Computed values

Q: What does HSE06 ΔSCF on r2SCAN+rVV10 geometries give for a C atom (in C13H17HfO4; bonded to H, 2 C and Hf; C-C 1.41 to 1.42 Å, C-Hf 2.53 Å; one of 4 alike) of the adsorbed product of the step O-Hf(MeCp)2(OMe)* + O3 → O-Hf(MeCp)(OMe)(MeCpO3)* (earlier: Hf(MeCp)2Me(OMe) binds at O-H and loses Me as CH4) on α-cristobalite SiO2(101) with 4.9 Q³ silanols/nm² (θ = 0.61 nm⁻²) (remark: not checked against measurements; the product may have lower forms)?
A: The core-level C 1s binding-energy shift (relative to C bonded to H, 2 C and Hf in gaseous Hf(MeCp)2Me(OMe), 1.42, 1.42 and 2.50 Å from its heavy neighbours) is 0.57 eV.

Q: What does PBEsol ΔSCF on r2SCAN+rVV10 geometries give for a C atom (in C11H24N3Zr, which has no bond to the surface; bonded to H, 2 C and Zr; one of 5 alike) of reacted ZrCp(NMe2)3 (turned into C11H24N3Zr (with H from the slab, with no bond to the surface)) on H-covered Ru(0001) (θ = 1 ML, fcc sites) (θ = 0.99 nm⁻²) (remark: not checked against measurements; other products may be lower; the hole is probably overscreened in this small cell; a charge-transfer final state, so the main line may lie higher)?
A: The core-level C 1s binding-energy shift (relative to C bonded to H, 2 C and Zr in gaseous ZrCp(NMe2)3, after adding the adsorbate-free surface's work function) is 0.77 eV.

Task: estimate the PBEsol ΔSCF on r2SCAN+rVV10 geometries result for a C atom (in C3H7Si; bonded to 2 H and 2 C) of reacted Si(nPr)Cl3 (split into C3H7Si (on Mo) and 3 × Cl (on Mo)) on bare Mo(110) (coverage 0.89 per nm²) (remark: not checked against measurements; other products may be lower; a charge-transfer final state, so the main line may lie higher).
Answer: core-level C 1s binding-energy shift (relative to C bonded to 2 H and 2 C in gaseous Si(nPr)Cl3, after adding the adsorbate-free surface's work function) -1.58 eV

Task: estimate the PBEsol ΔSCF on r2SCAN+rVV10 geometries result for a C atom (in C4H10Al; bonded to 3 H and C; one of 2 alike) of the adsorbed product of the step O-H* + AlEt3 → O-AlEt2* + C2H6 on hydroxylated monoclinic HfO2(-111) surface (2.3 terminal OH/nm², 2.3 bridging OH/nm²) (θ = 0.76 nm⁻²) (remark: not checked against measurements; the product may have lower forms).
Answer: core-level C 1s binding-energy shift (relative to C bonded to 3 H and C in gaseous AlEt3) -0.85 eV

Task: estimate the RPBE ΔSCF on r2SCAN+rVV10 geometries result for a C atom (in CH3; bonded to 3 H, and to Ir of the surface) of reacted ZnMe2 (split into CH3Zn (on Ir) and CH3 (on Ir)) on (2×2) phase of fcc-site O on Ir(111) at 1/4 ML coverage (θ = 0.98 nm⁻²) (remark: not checked against measurements; other products may be lower).
Answer: core-level C 1s binding-energy shift (relative to C bonded to 3 H and Zn in gaseous ZnMe2, after adding the adsorbate-free surface's work function) -1.50 eV

Task: estimate the HSE06 ΔSCF on r2SCAN+rVV10 geometries result for a C atom (in C2H5Zn; bonded to 2 H, C and Zn) of reacted ZnEt2 (split into C2H5Zn (on O) and C2H5 (on Al)) on OH-terminated amorphous Al2O3 (7.2 OH nm⁻²) (θ = 0.45 nm⁻²) (remark: not checked against measurements; one small patch, and a learned potential made the glass; the surface is metastable, as it has a lower form; other products may be lower).
Answer: core-level C 1s binding-energy shift (relative to C bonded to 2 H, C and Zn in gaseous ZnEt2) -0.97 eV